r2SCAN predicts that an O atom (bonded to 2 In, 1 Ga and 1 Zn; 2.58 Å from the defect) at an O vacancy (charge +2; the missing O was bonded to 1 In, 2 Ga and 1 Zn; nearest metals Ga at 2.3 Å, In at 2.4 Å, Ga at 2.5 Å, Ga at 2.8 Å and Zn at 2.9 Å) in InGaZnO4 in the amorphous state (remark: such values missed their lab check; a learned potential made the glass) has a quadrupole coupling C_Q of ¹⁷O of 5.12 MHz and a field-gradient asymmetry η of 0.62.